First-principles data

At the r2SCAN meta-GGA level, CsTcH<sub>8</sub> (space group P2<sub>1</sub>, No. 4) shows a Bader charge of H of -0.23 e.

According to r2SCAN meta-GGA, SrFeH<sub>8</sub> (space group I4mm, No. 107) has a Bader charge of H of -0.26 e.

According to r2SCAN meta-GGA, SrRh<sub>2</sub>H<sub>6</sub> (space group Fd-3m, No. 227) has a Bader charge of H of -0.31 e.

At the r2SCAN meta-GGA level, Cs2CoH7 (space group Imm2) shows a Bader charge of H of -0.30 e.

According to r2SCAN meta-GGA, Ba<sub>2</sub>PtH<sub>6</sub> (space group Cmce, No. 64) has a Bader charge of H of -0.47 e.

According to r2SCAN meta-GGA, RuZn2H6 (space group Fm-3m) has a Bader charge of H of -0.32 e.

At the r2SCAN meta-GGA level, Cs3CdH5 (space group I4/mcm) shows a Bader charge of H of -0.57 e.

According to r2SCAN meta-GGA, Na2RhH7 (space group Cmcm) has a Bader charge of H of -0.26 e.

At the r2SCAN meta-GGA level, LiRhH<sub>3</sub> (space group P6<sub>3</sub>/mmc, No. 194) shows a Bader charge of H of -0.29 e.

At the r2SCAN meta-GGA level, MgRh<sub>3</sub>H<sub>4</sub> (space group P4/mmm, No. 123) shows a Bader charge of H of -0.16 e.

According to r2SCAN meta-GGA, K3ReH6 (space group Fm-3m) has a Bader charge of H of -0.55 e.

According to r2SCAN meta-GGA, Cs2RuAsH6 (space group Imm2) has a Bader charge of H of -0.27 e.